HSE run on HfO2 (Pca21), C–C complex (C_O–C_O), charge -1, spin 1/2, on the O site with 4 Hf at a mean 2.18 Å and the O site with 4 Hf at a mean 2.18 Å, about C1 symmetry, nucleus: Hf with 5 O at 2.07 to 2.22 Å and 2 C at 2.14 to 2.18 Å, 2.18 Å from the atom with the most spin (remark: hardly checked against measurements for such a metal; the electron may be partly the host's own; the orbital term is left out, and may be large; the isotropic part lacks core polarization) finished: ¹⁷⁷Hf Fermi contact hyperfine interaction = -10.5 MHz, ¹⁷⁷Hf dipolar HFC A_dip (A∥ = A_iso + 2A_dip) = 0.37 MHz